First-principles data

| Compound | Symmetry | Theory | Result |
|---|---|---|---|
| rhombohedral BaGa2Sb2O7 | #155 | r2SCAN shifted to the HSE06 gap | ordinary refractive index at 589 nm 1.91; real part of the refractive index for E ∥ c at 589 nm 1.82 |
| tetragonal Ag2MnSnTe4 | #121 | r2SCAN+rVV10 shifted to the HSE06 gap | ordinary refractive index at 589 nm 2.92; real part of the refractive index for E ∥ c at 589 nm 3.07 |
| monoclinic Li4MnTiO6 | #5 | r2SCAN+U shifted to the HSE06 gap | index of refraction at 589 nm for light polarized perpendicular to the ab-plane 2.09; n (E ∥ b, λ = 589 nm) 2.23; real part of the refractive index for E ∥ a at 589 nm 2.24 |
| tetragonal MgZrNi2Sb2 | #122 | r2SCAN shifted to the HSE06 gap | ordinary refractive index at 589 nm 4.53; real part of the refractive index for E ∥ c at 589 nm 3.96 |
| orthorhombic Cs2KAlSb2 | #72 | r2SCAN+rVV10 shifted to the HSE06 gap | real part of the refractive index for E ∥ a at 589 nm 3.32; n (E ∥ b, λ = 589 nm) 3.22; real part of the refractive index for E ∥ c at 589 nm 3.38 |
| rhombohedral CaBi2O4 | #160 | r2SCAN shifted to the HSE06 gap with spin–orbit coupling | ordinary refractive index at 589 nm 2.62; real part of the refractive index for E ∥ c at 589 nm 2.66 |
| orthorhombic SrZn(CN2)2 | #63 | r2SCAN shifted to the HSE06 gap | real part of the refractive index for E ∥ a at 589 nm 1.68; n (E ∥ b, λ = 589 nm) 2.29; real part of the refractive index for E ∥ c at 589 nm 1.65 |
| monoclinic K3NaPa2Se6 | #12 | r2SCAN+rVV10 shifted to the HSE06 gap | refractive index (589 nm, 16° from c) 2.17; refractive index at 589 nm for light polarized at 19° to b 2.36; RI at 589 nm (vibration direction 38° from a) 2.43 |
| MnCrAsO6 | P42nm | r2SCAN+U shifted to the HSE06 gap | ordinary refractive index at 589 nm 2.44; real part of the refractive index for E ∥ c at 589 nm 2.62 |
| YSc3Se6 | P21/m | r2SCAN shifted to the HSE06 gap | RI at 589 nm (vibration direction 20° from a) 3.21; refractive index (589 nm, 43° from c) 3.35; n (E ∥ b, λ = 589 nm) 3.43 |
| tetragonal MnGaMoO6 | #102 | r2SCAN+U shifted to the HSE06 gap | ordinary refractive index at 589 nm 3.18; real part of the refractive index for E ∥ c at 589 nm 3.43 |
| orthorhombic ErMgInS4 | #74 | r2SCAN shifted to the HSE06 gap | real part of the refractive index for E ∥ a at 589 nm 2.48; n (E ∥ b, λ = 589 nm) 2.52; real part of the refractive index for E ∥ c at 589 nm 2.48 |
| orthorhombic K2BaCeS4 | #74 | r2SCAN+rVV10 shifted to the HSE06 gap | real part of the refractive index for E ∥ a at 589 nm 2.60; n (E ∥ b, λ = 589 nm) 2.29; real part of the refractive index for E ∥ c at 589 nm 2.62 |
| C12H10Cl2N2Zn | P-1 | r2SCAN+rVV10 shifted to the HSE06 gap | RI at 589 nm (vibration direction 30° from a) 1.64; refractive index at 589 nm for light polarized at 37° to b 1.94; refractive index (589 nm, 48° from c) 2.47 |
| FeGa2S4 | I-4 | r2SCAN shifted to the HSE06 gap | ordinary refractive index at 589 nm 2.30; real part of the refractive index for E ∥ c at 589 nm 2.27 |
| trigonal AcPdTaO6 | #163 | r2SCAN shifted to the HSE06 gap | ordinary refractive index at 589 nm 2.35; real part of the refractive index for E ∥ c at 589 nm 2.19 |
| monoclinic BaScBSe4 | #11 | r2SCAN shifted to the HSE06 gap | refractive index (589 nm, 37° from c) 2.72; RI at 589 nm (vibration direction 19° from a) 2.89; n (E ∥ b, λ = 589 nm) 2.92 |
| monoclinic Ni2P3O10 | #11 | r2SCAN+U shifted to the HSE06 gap | n (E ∥ b, λ = 589 nm) 0.94; RI at 589 nm (vibration direction 26° from a) 1.36; refractive index (589 nm, 18° from c) 1.70 |
| Tl4MoF7 | C2/m | r2SCAN+U shifted to the HSE06 gap | real part of the refractive index for E ∥ c at 589 nm 1.94; n (E ∥ b, λ = 589 nm) 1.99; refractive index n at 589 nm for polarisation normal to (100) 2.05 |
| trigonal K3Li2NbF9 | #164 | r2SCAN shifted to the HSE06 gap | ordinary refractive index at 589 nm 1.50; real part of the refractive index for E ∥ c at 589 nm 1.49 |
| monoclinic NaAsBr4 | #15 | r2SCAN+rVV10 shifted to the HSE06 gap | n (E ∥ b, λ = 589 nm) 2.23; real part of the refractive index for E ∥ a at 589 nm 2.25; index of refraction at 589 nm for light polarized perpendicular to the ab-plane 2.43 |
| AgMgVO4 | Pnma | r2SCAN shifted to the HSE06 gap | real part of the refractive index for E ∥ a at 589 nm 2.12; n (E ∥ b, λ = 589 nm) 2.25; real part of the refractive index for E ∥ c at 589 nm 2.19 |
| tetragonal LiTl2AgS4 | #82 | r2SCAN+rVV10 shifted to the HSE06 gap | ordinary refractive index at 589 nm 2.99; real part of the refractive index for E ∥ c at 589 nm 2.96 |
| monoclinic C18H16O2 | #14 | r2SCAN+rVV10 shifted to the HSE06 gap | refractive index (589 nm, 21° from c) 1.75; n (E ∥ b, λ = 589 nm) 1.76; RI at 589 nm (vibration direction 36° from a) 1.96 |
| monoclinic BiCdO2I | #11 | r2SCAN shifted to the HSE06 gap with spin–orbit coupling | n (E ∥ b, λ = 589 nm) 2.40; RI at 589 nm (vibration direction 45° from a) 2.44; refractive index (589 nm, 36° from c) 2.54 |
| monoclinic K3VO3S | #11 | r2SCAN shifted to the HSE06 gap | n (E ∥ b, λ = 589 nm) 1.82; refractive index (589 nm, 47° from c) 1.83; RI at 589 nm (vibration direction 33° from a) 1.94 |
| K2CrH2F8 | P21/c | r2SCAN+U shifted to the HSE06 gap | n (E ∥ b, λ = 589 nm) 1.43; refractive index (589 nm, 8° from c) 1.49; refractive index at 589 nm nearly normal to the bc plane 1.51 |
| orthorhombic AgCuZrS3 | #62 | r2SCAN shifted to the HSE06 gap | real part of the refractive index for E ∥ a at 589 nm 3.81; n (E ∥ b, λ = 589 nm) 3.23; real part of the refractive index for E ∥ c at 589 nm 3.12 |
| monoclinic Cu2TiF8 | #12 | r2SCAN+rVV10 shifted to the HSE06 gap | n (E ∥ b, λ = 589 nm) 1.54; refractive index (589 nm, 28° from c) 1.63; RI at 589 nm (vibration direction 15° from a) 1.65 |
| monoclinic Sr(N3)F | #11 | r2SCAN shifted to the HSE06 gap | refractive index (589 nm, 25° from c) 1.52; n (E ∥ b, λ = 589 nm) 1.54; RI at 589 nm (vibration direction 15° from a) 2.28 |
| monoclinic Na3ThF7 | #8 | r2SCAN shifted to the HSE06 gap with spin–orbit coupling | RI at 589 nm (vibration direction 22° from a) 1.40; n (E ∥ b, λ = 589 nm) 1.41; refractive index (589 nm, 13° from c) 1.41 |
| hexagonal BaMnS3 | #194 | r2SCAN shifted to the HSE06 gap | ordinary refractive index at 589 nm 3.36; real part of the refractive index for E ∥ c at 589 nm 4.24 |